DFT results

At the GGA-PBE level, Cr4GeS8 [F-43m] (remark: doubtful: the gap is so narrow that the bands may be crossed or inverted) shows a computed minimum direct band gap of 0.256 eV. According to r²SCAN, the thorium antimonide Th5Sb3 [P63/mcm] (pressurized to 2 GPa) has an electronic density of states near the Fermi level (within about 0.4 eV) of 1.018 states/eV per atom. At the PBE+D3 level, ordered SnS1.5Se0.5 [Pm] (+1% biaxial strain parallel to (100)) (remark: doubtful) shows an average electron effective mass of 0.34 m_e. According to GGA-PBEsol, the ruthenium silicide RuSi2 [Fm-3m] (constrained to the CoSi2 lattice) (remark: without LO-TO splitting) has a highest optical phonon frequency at Γ of 396 cm^-1. According to LDA, InGa3As4 [P-43m] (-2.4% biaxial strain in the (001) plane) (remark: doubtful: it includes the strain energy of another functional's geometry) has an energy difference ΔE with respect to the unstrained lattice of 6.169 meV atom⁻¹. At the GGA-PBE level, the zinc mercury tin sulfide Zn4HgSnS6 [P-3m1] shows a formation energy per atom of -0.4 eV per atom. At the r²SCAN level, GaAlN2 [C2/m] shows a computed bandgap of 2.4 eV. At the r²SCAN level, Fe4Ni [R-3m] (remark: doubtful: it includes the strain energy of another functional's geometry) shows a formation energy per atom of 0.0 eV per atom. At the HSE06@PBE level, MgZnTe2 [P3m1] (+2.4% biaxial strain in the (0001) plane) shows a computed bandgap of 2.0 eV. When unstrained HfS2 (P-3m1) is measured, the band gap is 1.9 eV. According to HSE, HfS2 [P-3m1] (on the lattice of HfSe2) has a computed bandgap of 2.3 eV. According to PBE+D3(BJ), ZrSiSe [P4/nmm] (remark: doubtful) has a GH of 86.04 GPa, a VRH Young's modulus of 208.3 GPa, a second-order elastic constant C11 of 244.0 GPa, a second-order elastic constant C12 of 68.22 GPa, a second-order elastic constant C13 of 76.32 GPa and a second-order elastic constant C33 of 165.0 GPa. In the lab, CaSi2 (C12, R-3m) shows a formation enthalpy of -151 kJ/mol (298 K). At the PBE+D3(BJ) level, AlB2-type CaSi2 shows a formation energy per atom of -0.4 eV per atom. According to PBE0@PBE, LaAgSTe [P21/c] (-1.6% biaxial strain parallel to (010)) has a computed bandgap of 2.1 eV. According to GGA-PBEsol, a sheet of ScSb3Se2Te4 (uniaxial strain of +4.8% in the sheet plane, transverse to the shortest primitive vector, no Poisson relaxation) (remark: doubtful) has an electron affinity (EA) of 4.3 eV. In experiments on ZrSe2 (1T, P-3m1), the band gap is 1.1 eV. According to HSE, the zirconium selenide ZrSe2 [Pa-3] has a computed bandgap of 0.3 eV. According to GGA-PBE, ordered AlAs0.5Sb0.5 [Pmn21] (ε_[010] = -3%, uniaxial) has a directional harmonic mean hole mass ⟨1/mh*⟩⁻¹ of 0.315 m_e.